Simulation summary

1. MgZn2SSe2 in P3m1, (11-20) surface, 8.0 Å film: DFT (r2SCAN) surface formation energy 0.44 J/m²
2. trigonal Ag5Al intermetallic in P-3m1, (11-20)-oriented surface, 8.7 Å thick film: EAM (force field) surface formation energy 1.09 J/m²
3. TiPd4 in I4/m, (110) surface, 8.7 Å film: vdW-DF-cx (remark: doubtful: it includes the strain energy of another functional's geometry) surface formation energy 2.13 J/m²
4. rhombohedral SrIrNiZn intermetallic in R3m, (11-20)-oriented surface, 8.4 Å thick film: hybrid DFT (HSE06) (remark: doubtful: it includes the strain energy of another functional's geometry) surface formation energy 1.31 J/m²
5. rhombohedral Pt2Au3 intermetallic in R-3m, (10-11)-oriented surface, 7.3 Å thick film: DFT-PBEsol surface formation energy 1.56 J/m²
6. trigonal KLiHgF6 (potassium lithium mercury fluoride) in P312, (11-20)-oriented surface, 8.1 Å thick film: hybrid DFT (HSE06) (remark: doubtful: it includes the strain energy of another functional's geometry) surface formation energy -0.07 J/m²
7. rhombohedral La2PTe in R3m, (11-20)-oriented surface, 4.2 Å thick film: DFT-PBEsol surface formation energy 0.92 J/m²
8. MnP-type zirconium monotelluride, (110)-oriented surface, 8.3 Å thick film: DFT-PBEsol surface formation energy 1.30 J/m²
9. Nb5Ru3 in P4/mmm, (110) surface, 11.2 Å film: DFT-PBEsol surface formation energy 2.38 J/m²
10. monoclinic CaZnAs (calcium zinc arsenide) in C2/m, (010)-oriented surface, 8.4 Å thick film: DFT (LDA) (remark: doubtful: it includes the strain energy of another functional's geometry) surface formation energy 0.80 J/m²
11. tetragonal Na2Fe2OSe2 in I4/mmm, (100)-oriented surface, 6.0 Å thick film: hybrid DFT (HSE06) (remark: doubtful: it includes the strain energy of another functional's geometry) surface formation energy 0.81 J/m²
12. monoclinic Mg6Pt5Ag intermetallic in P2/m, (001)-oriented surface, 13.7 Å thick film: PET-OMAD-S (machine-learned potential) surface formation energy 1.24 J/m²
13. tetragonal Ti4TaN4 (titanium tantalum nitride) in I4/m, (100)-oriented surface, 13.3 Å thick film: MACE-MPA-0 (machine-learned potential) surface formation energy 2.06 J/m²
14. rhombohedral Ba2SrCa intermetallic in R3m, (11-20)-oriented surface, 4.2 Å thick film: DFT-PBEsol (remark: doubtful: the cells may differ in a second way, such as a distortion that only some of them made, so their differences needn't come from the stated change) surface formation energy 0.43 J/m²
15. monoclinic Pd5Sn intermetallic in C2/m, (110)-oriented surface, 10.8 Å thick film: rev-vdW-DF2 (remark: doubtful: it includes the strain energy of another functional's geometry) surface formation energy 1.68 J/m²
16. hexagonal ScAuIn intermetallic in P-6m2, (11-20)-oriented surface, 9.3 Å thick film: HISS (remark: doubtful: it includes the strain energy of another functional's geometry) surface formation energy 1.32 J/m²
17. monoclinic Zr2PtGe (zirconium platinum germanide) in P21/m, (010)-oriented surface, 3.9 Å thick film: MS0 (remark: doubtful: it includes the strain energy of another functional's geometry) surface formation energy 1.93 J/m²
18. tetragonal W3MoCr2 intermetallic in P4/mmm, (101)-oriented surface, 11.6 Å thick film: r²SCAN+rVV10 surface formation energy 4.11 J/m²
19. tetragonal RhPt3 intermetallic in I4/mmm, (100)-oriented surface, 9.7 Å thick film: DFT (r2SCAN) surface formation energy 2.20 J/m²
20. tetragonal TiNb intermetallic in I4/mmm, (110)-oriented surface, 14.7 Å thick film: vdW-DF2 (remark: doubtful: it includes the strain energy of another functional's geometry) surface formation energy 1.65 J/m²
21. HNiOCl in R3m, (010) surface, 4.9 Å film: HISS (remark: doubtful: it includes the strain energy of another functional's geometry) surface formation energy 0.47 J/m²
22. tetragonal IrNiO4 (iridium nickel oxide) in I41md, (110)-oriented surface, 4.4 Å thick film: DFT-PBEsol surface formation energy 1.52 J/m²
23. tetragonal RhSn4 intermetallic in I41/acd, (110)-oriented surface, 8.9 Å thick film: hybrid DFT (HSE06) (remark: doubtful: it includes the strain energy of another functional's geometry) surface formation energy 0.72 J/m²
24. tetragonal Ti4MoCo3 intermetallic in P4/mmm, (110)-oriented surface, 10.7 Å thick film: DFT (r2SCAN) surface formation energy 2.12 J/m²